Calculated properties

Within r2SCAN+rVV10, Ge₂As₂Te₅ [P3̄m1] (-2.25% strain along [112̄0], no Poisson relaxation) is found to have an energy relative to the unstrained structure of 4.572 meV per atom and a uniaxial stress (tension positive) of -2.420 GPa.

Within PET-OMat-S (machine-learned potential), Au3Sn6BiSb2 [C2/m] (-1.5% uniaxial strain along [001]) is found to have an energy relative to the unstrained structure of 1.129 meV per atom and a uniaxial stress (tension positive) of -0.852 GPa.

Within rMS-RPBEl, RbAg₃Te₂ [P3̄m1] ((0001) plane strained biaxially by +1.6%) is found to have an energy relative to the unstrained structure of 0.832 meV per atom and an average of the two in-plane principal stresses (tension taken as positive) of 0.223 GPa.

Within DFT (LDA), zinc-blende SiGe [F-43m] (+1.5% biaxial strain in the (111) plane) is found to have an energy relative to the unstrained structure of 5.623 meV per atom and an average of the two in-plane principal stresses (tension taken as positive) of 2.759 GPa.

Ga₂SSe₂ [Imm2] ((001) plane strained biaxially by -1%) was studied in DFT-PBEsol, where its energy relative to the unstrained structure equals 1.362 meV per atom and its average of the two in-plane principal stresses (tension taken as positive) equals -0.810 GPa.

Within DFT-PBEsol, In₂AlGaS₄ [Cm] ((010) plane strained biaxially by -0.5%) is found to have an energy relative to the unstrained structure of 0.294 meV per atom and an average of the two in-plane principal stresses (tension taken as positive) of -0.414 GPa.

Within GFN1-xTB (tight binding), B3 aluminium arsenide ((111) plane strained biaxially by +0.5%) is found to have an energy relative to the unstrained structure of 0.415 meV per atom and an average of the two in-plane principal stresses (tension taken as positive) of 0.622 GPa.

In₄NP₃ [R3m] (ε_biax = +3% in the (0001) plane, all other strains zero) was studied in DFT-HSE06, where its energy relative to the unstrained structure equals 21.53 meV per atom and its average of the two in-plane principal stresses (tension taken as positive) equals 4.687 GPa.

ordered Si₀.₅Sn₀.₅ [P6̄m2] ((0001) plane strained biaxially by -2%) was studied in DFT-r2SCAN, where its energy relative to the unstrained structure equals 11.13 meV per atom and its average of the two in-plane principal stresses (tension taken as positive) equals -3.401 GPa.

ZnHgSeTe [P3m1] ((001) plane strained biaxially by +3%) was studied in DFT-r2SCAN, where its energy relative to the unstrained structure equals 13.24 meV per atom and its average of the two in-plane principal stresses (tension taken as positive) equals 2.365 GPa.

CdAl4P4Te [R3m] (+2% uniaxial strain along [11-20], other dimensions held) was studied in SevenNet-0 (machine-learned potential), where its energy relative to the unstrained structure equals 3.203 meV per atom and its uniaxial stress (tension positive) equals 2.220 GPa.

antiperovskite Sr₃SnO (-0.8% uniaxial strain parallel to [001]) was studied in PBEsol+D3, where its energy relative to the unstrained structure equals 0.516 meV per atom and its uniaxial stress (tension positive) equals -0.819 GPa.

Within PET-OMat-S (machine-learned potential), MgZrIrIn [F4̄3m] (+1.5% uniaxial strain parallel to [110]) is found to have an energy relative to the unstrained structure of 1.770 meV per atom and a uniaxial stress (tension positive) of 2.063 GPa.

yttrium oxyselenide [P3̄m1] ((0001) plane strained biaxially by +3.6%) was studied in PET-OMat-S (machine-learned potential), where its energy relative to the unstrained structure equals 25.90 meV per atom and its average of the two in-plane principal stresses (tension taken as positive) equals 6.124 GPa.

ordered Ga₀.₁₂₅Al₀.₈₇₅N [Cmmm] (ε_biax = +2% in the (001) plane, all other strains zero) was studied in DFT-PBEsol, where its energy relative to the unstrained structure equals 13.62 meV per atom and its average of the two in-plane principal stresses (tension taken as positive) equals 12.61 GPa.

InPS₄ [I4̄] (+1% uniaxial strain parallel to [001]) was studied in DFT-PBEsol, where its energy relative to the unstrained structure equals 0.105 meV per atom and its uniaxial stress (tension positive) equals 0.147 GPa.